Computed values

We ran ωB97M-V/SMD//B3LYP-D4 on TS2 (aqueous In–P cleavage by OH⁻, In(OH)$_2$(H$_2$O)-PH$_2$ cluster model of InP) (4 further explicit waters, etchant at 1 mol/L, hydrolysis; at this point: H transfer) and found that its In-P Wiberg bond order (bond to the leaving group) is 0.03, its intrinsic atomic orbital charge on the central In is 1.56 e and its intrinsic atomic orbital charge on the leaving P is -0.45 e.